crystal; symmetry; case; method; result
ordered Sn0.5Si0.5C; P-4m2; on the lattice of TiSiC2; SevenNet-0 (machine-learned potential); lowest optical phonon at the zone centre (negative if imaginary) 240.4 cm⁻¹
Al2LaLuO6; Imm2; -; SevenNet-0 (machine-learned potential); lowest optical phonon at the zone centre (negative if imaginary) -79.25 cm⁻¹
Nb2GeSn; P-6m2; -; PBE; lowest optical phonon at the zone centre (negative if imaginary) 91.26 cm⁻¹
CdSe; -; sheet; PW91; lowest optical phonon at the zone centre (negative if imaginary) 54.37 cm⁻¹
O2Ti-II; -; -1.5% uniaxial strain along [001], other dimensions held; PBEsol; lowest optical phonon at the zone centre (negative if imaginary) 153.3 cm⁻¹
ordered Si0.5Ge0.5; Ama2; -2% uniaxial strain along [010]; MACE-MPA-0 (machine-learned potential); lowest optical phonon at the zone centre (negative if imaginary) 84.39 cm⁻¹
ordered PbHf0.5Ti0.5O3; P4mm; -; PBE; "lowest optical phonon at the zone centre (negative if imaginary) 42.50 cm⁻¹; mean electronic relative permittivity 6.268; long-wavelength refractive index (mean over directions) 2.503; birefringence (extraordinary less ordinary index) -0.090"
MnRu2Si; Fm-3m; on the lattice of MnCo2Si; PBEsol; lowest optical phonon at the zone centre (negative if imaginary) 288.7 cm⁻¹